Computed values

Compound & Space group & Case & Functional & Calculated minimum vertical band gap [eV] \\
\hline
NaHg$_{2}$GaS$_{4}$ & I-42m & under biaxial strain of +2.25% in the (001) plane & DD-r2SCANH & 1.707 \\
InGa$_{3}$Al$_{3}$As$_{7}$ & R3m & fixed InGa$_{3}$Al$_{3}$P$_{7}$ cell & HSE03+SOC & 1.458 \\